Calculated properties

| compound | functional | remark | formation energy [eV per atom] | experimental value |
|---|---|---|---|---|
| beta′-MoO3 | LDA | doubtful: it includes the strain energy of another functional's geometry | -2.4 | MoO3 (molybdite, Pnma): formation enthalpy -745.2 kJ/mol, or -1.9308 eV/atom (298.15 K) |